Calculations on orthorhombic BaTl2 (Imma) with MN15-L yield a theoretical Eg of 0.00 eV. Calculations on cubic V3W5 (Im-3m) (-0.75% (110) biaxial strain) with GGA-PBEsol yield a theoretical Eg of 0.00 eV. With HSE, we obtain for tetragonal Hf2CrIn (P4/mmm) (uniaxial strain ε = +1.6% along [100]) a theoretical Eg of 0.00 eV. With r²SCAN, we obtain for tetragonal Al4NPAs2 (P-42m) (+2% (001) biaxial strain) a theoretical Eg of 0.44 eV. Calculations on tetragonal Rb2SrIn (P4/mmm) (lattice fixed to that of Ba2SrIn) with HSE yield a theoretical Eg of 0.00 eV. Calculations on Ca2Sn3Al (P1) with HISS yield a theoretical Eg of 0.00 eV. With mTASK, we obtain for triclinic Ag2HgBr2I2 (P1) (+1.5% (010) biaxial strain) a theoretical Eg of 2.30 eV. With DD-RSH-CAM, we obtain for Pb3SnS4 (Amm2) (+1.6% biaxial strain in the (001) plane) a theoretical Eg of 1.53 eV. Calculations on trigonal Sc2InAl3N6 (P3m1) (lattice fixed to that of Sc2GaAl3N6) with HSE yield a theoretical Eg of 2.33 eV. Calculations on orthorhombic Na2CdI4 (Cmmm) with r²SCANh yield a theoretical Eg of 3.51 eV. Calculations on CsScCdF6 (P312) with HSE yield a theoretical Eg of 7.30 eV. With r²SCAN, we obtain for orthorhombic W2Co3Al (Cmmm) (ε_biax = -3.6% in the (001) plane, all other strains zero) a theoretical Eg of 0.00 eV.